Computed values

Task: estimate the HSE06 result for P incorporated on the Sb sublattice in antimonselite (Sb₂Se₃) (on the 4c site with 6 Se neighbours at a mean 2.95 Å, with the pure elements as reservoirs) (remark: not checked against measurements).
Answer: formation energy E_f of the defect with charge +2 for a Fermi level at the top of the valence band 0.13 eV